Simulation summary

Calculations on CH3CHCHC adsorbed on Rh(211) with rev-vdW-DF2 yield a shortest bond from adsorbate C to surface Rh of 2.00 Å, a longest C-C bond length within the adsorbate of 1.50 Å and a longest C-H bond length within the adsorbate of 1.11 Å.